According to PBE+D3(BJ), a 2D form of trigonal SeTeZr (P3m1) (3L) has an average DOS within approximately ±0.2 eV of the Fermi level of 0.252 states/eV per atom.
At the DFT-PBE level, orthorhombic titanium vanadium molybdenum silicide (TiV2MoSi8) (Pmm2) shows an average DOS within approximately ±0.4 eV of the Fermi level of 0.509 states/eV per atom.
According to DFT-PBE, orthorhombic PdSi (0 0 1) (15.4 Å thick film) has a γ_surf of 1.51 J m-2.
According to DFT-PBEsol, a thin (11-20)-oriented layer of calcium aluminum silicide (CaAl2Si2) (~8 Å thick, outermost Ca replaced by Y) has a mean nearest-neighbour distance of 2.578 Å, a z_max − z_min of the atomic positions of 6.578 Å and a distance from a substituted site to the nearest host atom in the film of 2.798 Å.